1. ScIrAl2 (Cmcm, #63): r2SCAN K_0 122 GPa
2. LaIrF7 (P21/c, #14): r2SCAN per-atom electron population of the occupied F(2p) states 5.5, barycentre of the filled part of the F 2p band referenced to the valence band edge E_v -4.36 eV
3. Ba2VSe4 (P21/m, #11): r2SCAN ⟨μ_spin(V)⟩ including induced moments 1 Bohr magnetons
4. HfAuSi (Pnma, #62): r2SCAN volume 17.0 Å³ per atom